First-principles data

Ta3SbO9 (Pnma) by r²SCAN -> incompressibility 120 GPa
Nb2Mo2O11 (P-1) by r²SCAN -> atomic volume 14.1 Å³ per atom
HfTa8Al (C2/m) by r²SCAN -> atomic volume 18.2 Å³ per atom
ZnInGaO4 (P2/m) by r²SCAN -> net magnetic moment μ 0.00 μB/atom
Ni4AsTe7 (P3m1) by r²SCAN -> net magnetic moment μ 0.00 μB/atom
AcAsS (Pnma) by r2SCAN+rVV10 -> net magnetic moment μ 0.00 μB/atom
TlAgCd2Se4 (I-42m), neutral thallium-site vacancy (VTl) by r²SCAN -> vacancy-induced Δμ_tot 0.00 μB
MnFe7Co3Al (Pmm2) by r²SCAN -> incompressibility 167 GPa
Ni3Al2Ge2 (R-3m) by GGA-PBEsol -> ΔEf -0.41 eV/atom
NbRh4Ga3 (Pmmm) by r²SCAN -> atomic volume 14.2 Å³ per atom
Mg2Sc2O5 (R-3m) by r2SCAN+rVV10 -> atomic volume 10.9 Å³ per atom
ScAg3Hg2 (P21/m), (010) surface by r²SCAN -> specific surface energy 0.86 J m-2